At the PET-OMAD-S (machine-learned potential) level, Ag2SrBaSb2 in P-3m1 shows an E_form of -0.76 eV/atom.